Simulation summary

Ga2O3 with an amorphous structure, O atom (bonded to 3 Ga; 3.15 Å from the defect) at interstitial H (charge -1; as H on metal; nearest metals Ga at 1.6 Å, Ga at 2.1 Å, Ga at 2.8 Å, Ga at 2.8 Å and Ga at 3.5 Å) / r²SCAN (remark: such values missed their lab check; a learned potential made the glass; usually not the lowest form at this charge) / ¹⁷O quadrupole coupling C_Q (eQV_zz/h) 5.74 MHz / EFG tensor asymmetry 0.35
InGaZnO4 with an amorphous structure, In atom (with a share of the trapped electrons; neighbours O at 2.13, 2.16, 2.26, 2.34 and 2.47 Å; nearest metal In at 2.96 Å; 3.86 Å from the defect) at an O vacancy holding one H (charge -1; as H on metal; the missing O was bonded to 3 In; nearest metals In at 1.9 Å, In at 2.0 Å, In at 2.2 Å, Zn at 3.0 Å and In at 3.1 Å) / r2SCAN ΔSCF (remark: not checked against measurements; a learned potential made the glass; it may ionize in a larger cell; metals trap two of the electrons, and in HSE06 such forms are almost never as stable as charge +1; without the cell's charged background, about 0.2 eV higher per unit of positive charge) / ΔEB(In 3d) with respect to the pristine-film In average -0.08 eV
monoclinic HfO2, defect pair of carbon substituting for oxygen and interstitial hydrogen, on O bonded to 3 Hf at 2.08 Å on average, magnetization 0 μB per cell at charge +3 and 1 μB per cell at charge +2, not the lowest-energy form at charge +3 / r2SCAN + one-dimensional multiphonon theory with HSE06 coupling (remark: it has rearranged away from the named sites; one charge is never the lowest (negative U); the carrier changes its orbital on the way; one vibration describes it poorly; from an extrapolated curve; near or past the s-wave limit, so it only shows fast capture; such values missed their lab check badly, and real capture can be far faster) / electron-capture cross section of the +3 charge state at 300 K, direct multiphonon process 4.4e-14 cm²
the gas-phase ion-pair formation e⁻ + ZnEt2(SMe2) → ZnEt(SMe2)⁺ + C2H5⁻ + e⁻ / r2SCAN-D4//ωB97X-D3(BJ) (remark: not checked against measurements) / 0 K thermochemical threshold energy 8.04 eV